First-principles data

1. Nb8Si (Cmcm): r²SCAN total magnetic moment per atom 0.00 Bohr magnetons per atom
2. Ba2IrO5 (Pnma): r²SCAN bulk modulus K 90 GPa
3. BeMo2N4Zn (P3m1): r²SCAN modulus of rigidity (G) 139 GPa, E-modulus 356 GPa
4. Au5La3Si2 (P3m1): r²SCAN mean atomic volume 23.2 Å³ per atom
5. MnRuZr2 (Fm-3m): r²SCAN total magnetic moment per atom 0.56 Bohr magnetons per atom
6. Br2CuS2Se4 (P-1): HSE computed smallest direct gap 1.41 eV
7. In4LaSr (Imm2): r²SCAN E_f -0.61 eV atom⁻¹
8. ScNbF7 (Imma): HSE06+D3 computed smallest direct gap 3.02 eV, ρ_calc 3.05 g cm⁻³
9. Zn3MoO5 (P1): r²SCAN computed smallest direct gap 0.72 eV
10. Ge3Mg5Sr (P4/nmm): r²SCAN ρ_calc 3.42 g cm⁻³, signed distance to the hull of all other phases (positive above) -1 meV per atom, E_coh per atom 2.89 eV atom⁻¹, total DOS at the Fermi energy 0.01 per eV per atom
11. MnP-type FeS (Pnma): r²SCAN+rVV10 modulus of rigidity (G) 45 GPa, E-modulus 116 GPa
12. Ba2NiRuTe6 (P-1): r²SCAN mean atomic volume 32.2 Å³ per atom
13. AlC2Mn2Ta (P6_3/mmc), double counting: fixed, bands: r2scan, kelvin: 600: r²SCAN+DMFT at 600 K with a fixed double counting relative DMFT spectral weight of the magnetic ions at the poorer gap edge (taken as 0 for no gap or a gap set by a wide band) 0.00 %
14. S2Sb2Te (P2/c): optB86b-vdW mean atomic volume 27.9 Å³ per atom
15. Mo5O14Cl2 (Cm): r²SCAN ρ_calc 3.96 g cm⁻³, signed distance to the hull of all other phases (positive above) 29 meV per atom, E_coh per atom 5.29 eV atom⁻¹
16. BaO4S (I-4): r²SCAN ρ_calc 4.49 g cm⁻³, signed distance to the hull of all other phases (positive above) 84 meV per atom, E_coh per atom 5.07 eV atom⁻¹; vs experiment: BaO4S (Pnma): cohesive energy 2929 kJ/mol (298 K, standard enthalpy of atomisation); BaO4S (barite, Pnma): density 4.5 g/cm³ (pure)
17. VWSi2 (P2/m): r²SCAN E_f -0.38 eV atom⁻¹
18. CuZrSbO5 (P21/c): r²SCAN+rVV10 ρ_calc 6.40 g cm⁻³, signed distance to the hull of all other phases (positive above) 90 meV per atom
19. Nb4MnFeGe (P2/m), double counting: fixed, bands: r2scan, kelvin: 600: r²SCAN+DMFT at 600 K with a fixed double counting relative DMFT spectral weight of the magnetic ions at the poorer gap edge (taken as 0 for no gap or a gap set by a wide band) 0.00 %
20. Br6K2Mo (P4/mnc): r²SCAN+U+rVV10 total magnetic moment per atom 0.00 Bohr magnetons per atom
21. GaMo3N5 (Cm): r²SCAN+rVV10 E_f -0.57 eV atom⁻¹
22. As3CrFe3 (P2_1/m): r²SCAN+rVV10 ρ_calc 7.06 g cm⁻³, signed distance to the hull of all other phases (positive above) 71 meV per atom, E_coh per atom 4.08 eV atom⁻¹, total DOS at the Fermi energy 0.48 per eV per atom
23. Al8Fe4Sm (P1): r²SCAN (remark: 4f levels left out) computed band-gap energy 0.00 eV
24. Fe4Ge3Hf4Si4 (I4/mmm): r²SCAN modulus of rigidity (G) 108 GPa, E-modulus 261 GPa